DFT results

r2SCAN+U shifted to the HSE06 gap predicts that V$_{4}$OF$_{11}$ (P$\bar{1}$, no. 2) has a RI at 589 nm (43° from the c axis) of 1.66, a refractive index at 589 nm in a direction 45° from the a axis of 1.68 and a n(589 nm) at 42° from the b axis of 1.97.

r2SCAN shifted to the HSE06 gap predicts that NdScNpO$_{6}$ (P$\bar{3}$1c, no. 163) has an ordinary-ray index of refraction at a wavelength of 589 nm of 2.13 and a n (E ∥ c, λ = 589 nm) of 1.98.

r2SCAN+rVV10 shifted to the HSE06 gap predicts that SrYAgSe3 (C2/m) has a refractive index at 589 nm in a direction 7° from the a axis of 2.77, a refractive index n for 589 nm light polarised almost normal to the a–b plane of 2.84 and an index of refraction along b at a wavelength of 589 nm of 2.84.

r2SCAN shifted to the HSE06 gap + spin-orbit coupling predicts that SrBi$_{2}$S$_{4}$ (Pnma, no. 62) has an index of refraction for a-polarized light (589 nm) of 3.79, an index of refraction along b at a wavelength of 589 nm of 3.90 and a n (E ∥ c, λ = 589 nm) of 4.17.

r2SCAN+rVV10 shifted to the HSE06 gap gives K$_{2}$NiVS$_{4}$ (Fddd, no. 70) an index of refraction for a-polarized light (589 nm) of 2.86, an index of refraction along b at a wavelength of 589 nm of 1.35 and a n (E ∥ c, λ = 589 nm) of 2.75.

r2SCAN+rVV10 shifted to the HSE06 gap predicts that C9H13N3OSSn (P21) has an index of refraction along b at a wavelength of 589 nm of 1.59, a RI at 589 nm (32° from the c axis) of 1.87 and a refractive index at 589 nm in a direction 41° from the a axis of 2.08.

r2SCAN shifted to the HSE06 gap gives MgSnF$_{4}$ (Cmc2$_{1}$, no. 36) an index of refraction for a-polarized light (589 nm) of 1.69, an index of refraction along b at a wavelength of 589 nm of 1.68 and a n (E ∥ c, λ = 589 nm) of 1.67.

r2SCAN+U shifted to the HSE06 gap predicts that LiTb$_{2}$FeO$_{6}$ (R$\bar{3}$, no. 148) has an ordinary-ray index of refraction at a wavelength of 589 nm of 2.75 and a n (E ∥ c, λ = 589 nm) of 2.76.

r2SCAN+rVV10 shifted to the HSE06 gap predicts that Ac$_{2}$SnAt$_{2}$ (R$\bar{3}$m, no. 166) has an ordinary-ray index of refraction at a wavelength of 589 nm of 2.77 and a n (E ∥ c, λ = 589 nm) of 3.31.

r2SCAN shifted to the HSE06 gap gives YPO$_{4}$ (Cmcm, no. 63) an index of refraction for a-polarized light (589 nm) of 1.71, an index of refraction along b at a wavelength of 589 nm of 1.78 and a n (E ∥ c, λ = 589 nm) of 1.73. When YPO4 (xenotime, I41/amd) is measured, the refractive index is 1.721 (at 589 nm, in the basal plane, natural mineral) and the refractive index is 1.816 (at 589 nm, along c).

r2SCAN shifted to the HSE06 gap gives Mg$_{3}$Nb$_{6}$O$_{11}$ (P$\bar{3}$m1, no. 164) an ordinary-ray index of refraction at a wavelength of 589 nm of 3.11 and a n (E ∥ c, λ = 589 nm) of 2.88.

r2SCAN shifted to the HSE06 gap predicts that RbLiHgF$_{6}$ (P312, no. 149) has an ordinary-ray index of refraction at a wavelength of 589 nm of 1.87 and a n (E ∥ c, λ = 589 nm) of 1.76.

r2SCAN+rVV10 shifted to the HSE06 gap gives Rb$_{3}$BaMg$_{2}$Cl$_{9}$ (P$\bar{3}$m1, no. 164) an ordinary-ray index of refraction at a wavelength of 589 nm of 1.64 and a n (E ∥ c, λ = 589 nm) of 1.66.

r2SCAN shifted to the HSE06 gap predicts that SrCrO$_{4}$ (Cmcm, no. 63) has an index of refraction for a-polarized light (589 nm) of 2.00, an index of refraction along b at a wavelength of 589 nm of 2.09 and a n (E ∥ c, λ = 589 nm) of 2.00. When SrCrO4 (P21/c) is measured, the refractive index is 2.01.

r2SCAN+rVV10 shifted to the HSE06 gap predicts that In$_{2}$GaCl$_{3}$ (P$\bar{1}$, no. 2) has a refractive index at 589 nm in a direction 45° from the a axis of 2.57, a n(589 nm) at 38° from the b axis of 2.83 and an index of refraction at 589 nm along another principal axis inclined at 45° to a of 3.10.

r2SCAN+U shifted to the HSE06 gap gives RaY2CoO5 (Immm) an index of refraction for a-polarized light (589 nm) of 2.09, an index of refraction along b at a wavelength of 589 nm of 2.06 and a n (E ∥ c, λ = 589 nm) of 2.08.

r2SCAN+rVV10 shifted to the HSE06 gap predicts that BiICl2 (C2/m) has a refractive index at 589 nm in a direction 37° from the a axis of 2.17, a RI at 589 nm (48° from the c axis) of 2.49 and an index of refraction along b at a wavelength of 589 nm of 2.52.

r2SCAN+U shifted to the HSE06 gap gives α1-Cr$_{2}$P$_{2}$O$_{7}$ a RI at 589 nm (44° from the c axis) of 1.66, a refractive index at 589 nm in a direction 38° from the a axis of 1.69 and an index of refraction along b at a wavelength of 589 nm of 1.72.

r2SCAN+rVV10 shifted to the HSE06 gap gives Sr$_{6}$Br$_{5}$Cl$_{7}$ (Amm2, no. 38) an index of refraction for a-polarized light (589 nm) of 1.69, an index of refraction along b at a wavelength of 589 nm of 1.65 and a n (E ∥ c, λ = 589 nm) of 1.68.

r2SCAN shifted to the HSE06 gap predicts that Y$_{6}$AmO$_{12}$ (R$\bar{3}$, no. 148) has an ordinary-ray index of refraction at a wavelength of 589 nm of 2.34 and a n (E ∥ c, λ = 589 nm) of 2.26.

r2SCAN shifted to the HSE06 gap predicts that RaLaCuO$_{2}$(BO$_{3}$) (P4bm, no. 100) has an ordinary-ray index of refraction at a wavelength of 589 nm of 2.29 and a n (E ∥ c, λ = 589 nm) of 1.90.

r2SCAN+rVV10 shifted to the HSE06 gap predicts that K$_{2}$MgSnTe$_{4}$ (I$\bar{4}$2m, no. 121) has an ordinary-ray index of refraction at a wavelength of 589 nm of 2.81 and a n (E ∥ c, λ = 589 nm) of 3.16.

r2SCAN+rVV10 shifted to the HSE06 gap gives K$_{2}$CaThTe$_{4}$ (P2/m, no. 10) a RI at 589 nm (31° from the c axis) of 2.54, a refractive index at 589 nm in a direction 12° from the a axis of 2.78 and an index of refraction along b at a wavelength of 589 nm of 2.80.

r2SCAN+U shifted to the HSE06 gap gives Na$_{4}$Ni$_{5}$O$_{10}$ (P$\bar{1}$, no. 2) a n(589 nm) at 28° from the b axis of 2.36, a refractive index at 589 nm in a direction 50° from the a axis of 3.09 and a refractive index at 589 nm in a direction 40° from the a axis of 3.24.

r2SCAN shifted to the HSE06 gap predicts that YRuF$_{6}$ (R$\bar{3}$, no. 148) has an ordinary-ray index of refraction at a wavelength of 589 nm of 1.55 and a n (E ∥ c, λ = 589 nm) of 1.57.

r2SCAN+U+rVV10 shifted to the HSE06 gap predicts that RbTi$_{2}$Cl$_{7}$ (P2$_{1}$/m, no. 11) has a refractive index at 589 nm in a direction 30° from the a axis of 1.83, a RI at 589 nm (31° from the c axis) of 1.95 and an index of refraction along b at a wavelength of 589 nm of 1.96.

r2SCAN+U shifted to the HSE06 gap predicts that ZrV$_{2}$O$_{6}$ (Cm, no. 8) has a n(589 nm) at 18° from the b axis of 2.27, a RI at 589 nm (34° from the c axis) of 2.28 and an index of refraction for a-polarized light (589 nm) of 2.45.

r2SCAN shifted to the HSE06 gap predicts that Li$_{3}$PdIn$_{2}$O$_{6}$ (C2/m, no. 12) has a RI at 589 nm (22° from the c axis) of 2.25, a refractive index at 589 nm in a direction 51° from the a axis of 2.36 and a n(589 nm) at 42° from the b axis of 2.43.

r2SCAN+rVV10 shifted to the HSE06 gap predicts that CsKLi4Sb2 (Pmm2) has an index of refraction for a-polarized light (589 nm) of 2.90, an index of refraction along b at a wavelength of 589 nm of 3.18 and a n (E ∥ c, λ = 589 nm) of 3.16.

r2SCAN shifted to the HSE06 gap predicts that Gd$_{2}$W$_{2}$O$_{9}$ (P$\bar{1}$, no. 2) has a refractive index at 589 nm in a direction 37° from the a axis of 2.12, a n(589 nm) at 36° from the b axis of 2.23 and a RI at 589 nm (36° from the c axis) of 2.31.

r2SCAN+rVV10 shifted to the HSE06 gap predicts that C$_{11}$H$_{12}$N$_{2}$O$_{3}$S (P$\bar{1}$, no. 2) has a refractive index at 589 nm in a direction 22° from the a axis of 1.57, a n(589 nm) at 4° from the b axis of 1.94 and a refractive index n for 589 nm light polarised almost normal to the a–b plane of 1.98.

r2SCAN shifted to the HSE06 gap predicts that Ca2MgMoO6 (P21/c) has a RI at 589 nm (8° from the c axis) of 2.25, an index of refraction along b at a wavelength of 589 nm of 2.28 and a n (λ = 589 nm, E nearly ⊥ bc) of 2.28.